PET-MAD-S 1.6 (machine-learned potential) gives a Mg substitutional on Al (Mg_Al) (next to 8 Al and 4 Rh) in Rh₂Al₅ (P6₃/mmc) (1 in 20) a substitution energy of 0.43 eV.
DFT (LDA) predicts that a (1 0 1) slab of Sc₂HfIr₃ (P4/mmm) (11.9 Å film) has a work function of 3.27 eV.
EAM (force field) predicts that FeCu₂Pt₂Pd₄ (Imm2) has a transverse speed of sound in a polycrystal of 2.097 km/s and an elastic Debye temperature of 294.5 K.
HISS gives a (101)-oriented film of La₃Ti₂N₆ (about 8 Å thick (on the ordered crystal's own axes), with V for the outermost Ti) a computed band gap of 1.83 eV.
DFT-r2SCAN gives a Pb substitutional on Bi (Pb_Bi) in Pt₂BiSe₃ (R3̄m) (1 in 4) a density of states within about 0.4 eV of the Fermi level of 0.407 states/eV per atom.
PET-OMat-S (machine-learned potential) gives a neutral Mo antisite on the Cr site (Mo_Cr) in Mo₄Cr (I4/m) (25-atom cell, Mo-rich) a defect formation energy of 0.09 eV.
TM predicts that a (0 1 0) slab of WAlO₄ (P2₁/c) (4.5 Å film) has a work function of 4.55 eV.
DFT-HSE06 gives a neutral Ga vacancy (V_Ga) (next to 1 N) in Ga₂Al₂NP₃ (P1) (32-atom cell, from the pure elements) (remark: doubtful: it includes the strain energy of another functional's geometry) a defect formation energy of 3.85 eV.
MACE-MPA-0 (machine-learned potential) predicts that a neutral As vacancy (V_As) (next to 3 Mo and 1 Nb) in MoNbAs₃ (C2/m) (30-atom cell, from the pure elements) has a defect formation energy of 2.74 eV.
DFT (LDA) gives RbKAuAs (Ama2) a computed smallest direct gap of 0.917 eV.
MS-PBEl gives a Ba substitutional on K (Ba_K) (8-fold site) in K₃ZnF₆ (I4/m) (1 in 9) (remark: doubtful: it includes the strain energy of another functional's geometry) a substitution energy of -5.76 eV.
SG4 predicts that the (11-20) surface of Be6NiZn (R-3m) (9.2 Å film) has a density of states within about 0.2 eV of the Fermi level of 0.286 states/eV per atom.
DFT-HSE06 predicts that a (1 0 1) slab of BeCu₂I₄ (I4̄2m) (10.5 Å film) has a mean distance to the nearest neighbour of 2.457 Å, a distance between the film's outermost nuclei of 9.287 Å and a shortest distance between two atoms of 2.370 Å.
DFT-r2SCAN gives a (0 1 0) slab of Cd₄HgS₃Se₂ (R3m) (8.4 Å film) an ionization energy of 6.04 eV.
DFT-PBEsol gives a neutral Br vacancy (V_Br) (next to 1 I) in KIBr₆ (P1̄) (24-atom cell) a net spin moment of the cell of 1 μB and a largest spin moment on one atom of 0.429 μB.
DFT-r2SCAN gives Hf substituting for Ta (site 3 of 3) in ZrTa5Al2C4 (P-3m1) (1 in 20) a lattice constant a of 3.135 Å, a lattice constant c of 19.20 Å, a mean distance from the doped site to its 6 nearest neighbours of 2.265 Å and a change in volume per atom of 0.493 %.